## Br-doped 2H-MoS2 (P63/mmc) with 1.56% of S sites substituted (5.8×10²⁰ cm⁻³), bulk van der Waals crystal, ordered neutral dopants, lattice fixed at undoped-host r2SCAN+rVV10 values, m (Cs) site, without spin-orbit coupling
r2SCAN on r2SCAN+rVV10 geometries results
remark: not checked against measurements; another form is close in energy, and other methods may prefer it
Br character of the CBM: 2.0 %
minority-minus-majority spin splitting of the conduction band minimum (CBM): -0.015 eV